First-principles data

the (20-25)[1-210] symmetric tilt grain boundary in hcp Hf was studied in r²SCAN (remark: not checked against measurements; a lower structure may exist), where its ideal fracture energy referenced to plain, relaxed crystal surfaces equals 3.45 J/m².